DFT results

CsLiHf2S5 (Cmcm) by r²SCAN+rVV10 -> mass density 4.91 g/cm3, decomposition energy (negative if stable) 29 meV/atom, cohesive energy per atom 5.23 eV atom⁻¹
Mg2GeTe4 (Pnma) by DFT-r2SCAN -> mean atomic volume 31 Å³/atom
LiPd7 (Fm-3m) by DFT-r2SCAN -> mean atomic volume 15 Å³/atom
YIr3BeSi (P-6m2) by DFT-r2SCAN -> magnetic moment 0.0 μB per atom